Simulation summary

Rh$_{5}$Y(11-22) [P6/mmm, #191]
functional: DFT (r2SCAN)
work function: 4.33 eV

ReW$_{3}$Zr$_{2}$(01-15) [R-3m, #166]
functional: DFT (r2SCAN)
work function: 3.99 eV